Computed values

PtNi3O6 in R3, Pd substituting for Ni (site 3 of 3), 1 in 12 | PBEsol | substitution energy 1.5 eV
Sc2Fe3Ir intermetallic in #166, Co replacing Fe (Co_Fe), on 1 of 12 sublattice sites | HSE06 (remark: doubtful: it includes the strain energy of another functional's geometry) | substitution energy -0.2 eV
Ca4Ag3Ge in R-3m, Si substituting for Ge, 1 in 4 | r²SCAN+SOC | substitution energy 0.5 eV
yttrium selenide Y3Se2 in #164, S replacing Se (S_Se), on 1 of 14 sublattice sites | PBEsol | substitution energy -0.6 eV
Pd3AuBi2Sb6 in R-3, Sn substituting for Bi, 1 in 8 | PET-OMat-S (machine-learned potential) | substitution energy -0.2 eV
PoI4 in #2, Br replacing I (Br_I) (2-fold site), on 1 of 24 sublattice sites | r²SCAN+D4 (remark: doubtful: it includes the strain energy of another functional's geometry) | substitution energy -0.3 eV
Hf2V3Rh intermetallic in #166, Sc replacing Hf (Sc_Hf), on 1 of 8 sublattice sites | r2SCAN | substitution energy 0.5 eV
molybdenum carbide Mo2C in #162, Ti replacing Mo (Ti_Mo), on 1 of 18 sublattice sites | TM (remark: doubtful: it includes the strain energy of another functional's geometry) | substitution energy -1.4 eV
ordered In0.625Ga0.375Se in #156, Al replacing In (Al_In) (site 5 of 5), on 1 of 15 sublattice sites | HSE06+D3(BJ) (remark: doubtful: it includes the strain energy of another functional's geometry) | substitution energy -0.5 eV
hafnium silicide Hf3Si2 in #127, Fe replacing Hf (Fe_Hf) (6-fold site), on 1 of 18 sublattice sites | PBEsol | substitution energy 2.3 eV
Nb3In intermetallic in #223, W replacing Nb (W_Nb), on 1 of 24 sublattice sites | PET-OMat-S (machine-learned potential) | substitution energy 0.5 eV
HgCd5S3Se3 in #156, Al replacing Cd (Al_Cd) (site 1 of 5), on 1 of 15 sublattice sites | PBEsol (remark: doubtful) | substitution energy -0.1 eV